Task: estimate the r2SCAN+rVV10 result for a free-standing (100) slab of polar orthorhombic (Pca21) HfO₂ with 6 cation layers (polar axis ∥ c, double-sided HCl adsorption at 1 per 25 Å² per face) (remark: not checked against measurements; the bare film is only metastable; sensitive to the arrangement of H).
Answer: IE shift vs. bare film (from bulk Ev, avg. of both faces) 0.45 eV